According to DFT-PBEsol, BAl₂InN₃P [No. 38] has an energy of mixing from BAl3N3P and BIn3N3P in the Amm2 structure of -15.13 meV/atom.